First-principles data

Compound  Symmetry  Method  D(EF) [per eV per atom]
RhNi₂MnN  P4/mmm  r²SCAN  0.69
PtPd₅Ba₈  I4̄  r²SCAN  0.42
FeNi₃Se₄  P4̄3m  r²SCAN  0.53
CaRh3Si7  R-3c  r²SCAN  0.23
Ta3Ir  Pm-3n  r²SCAN  0.30
SnInCu₂  Amm2  r²SCAN  0.30
Ti₇Mg₂O₁₅  P2₁/m  r2SCAN+U  0.070
Ga₅Pd₂Sr  Immm  r²SCAN  0.27
Ta3Nb4Sn  P4/mmm  r²SCAN  0.93
CuRh₄Ni  P4/mmm  r²SCAN  1.30
In₂Zn₃Au₈  Cmmm  r²SCAN  0.34
Sn₂Ti₄CN  P3̄m1  r²SCAN  0.58
SnFe₄V  F4̄3m  r²SCAN  0.53
Ga₂CoZr₃Hf₃  P6̄2m  r²SCAN  1.04
GaIr₂BaP  I4mm  r²SCAN  0.20
Zn₉PdMn₂  C2/m  r²SCAN  0.37